Simulation summary

alpha-quartz silica (P3₂21), Cuᵢ–Ga(Si) complex, charge +1, spin 1/2, about C1 symmetry, nucleus: Cu with 4 O at 1.85 to 2.37 Å, part of the defect and with the most spin by HSE06 (remark: transition-metal guests' couplings missed their lab check; much of the isotropic part may be the PAW potential's error; the orbital term is left out, and may be large) => principal ⁶³Cu hyperfine value (smallest in size) -17.8 MHz, principal ⁶³Cu hyperfine value (middle in size) 392 MHz, principal ⁶³Cu hyperfine value (largest in size) -621 MHz, core-polarization part of the isotropic ⁶³Cu hyperfine coupling -231 MHz